Computed values

| Crystal | Theory | Result |
|---|---|---|
| film of MoC(11-20) [P-6m2] on BeSiN2(010) [Pna21] | r2SCAN+rVV10 | shortest distance across the interface 1.59 Å; interfacial dipole 0.17 eV |
| film of RbHgF3(100) [Pm-3m] on CuRhO2(10-14) [R-3m] | r2SCAN+rVV10 | shortest distance across the interface 1.95 Å |
| film of Ni3S2(10-11) [R32] on CsGeI3(11-20) [R3m] | r2SCAN+rVV10 | shortest distance across the interface 2.54 Å; interfacial dipole 0.44 eV |
| film of NdTe(100) [Fm-3m] on B6P(10-11) [R-3m] | r2SCAN+rVV10 | shortest distance across the interface 2.75 Å; interfacial dipole -1.75 eV |
| film of Cu(100) [Fm-3m] on SrWO4(001) [I41/a] | r2SCAN+rVV10 | shortest distance across the interface 2.14 Å; interfacial dipole 1.07 eV |
| P63/mmc Co(0001) on Pnnm RuP2(010) | r2SCAN+rVV10 | shortest distance across the interface 2.08 Å; interfacial dipole -0.28 eV |
| film of TaC(100) [Fm-3m] on PbTiO3(100) [P4mm] | r2SCAN+rVV10 | shortest distance across the interface 2.07 Å; interfacial dipole 0.09 eV |
| film of Cu3Sn(100) [Pmmn] on Mg2PN3(100) [Cmc21] | r2SCAN+rVV10 | shortest distance across the interface 2.03 Å; interfacial dipole 2.41 eV |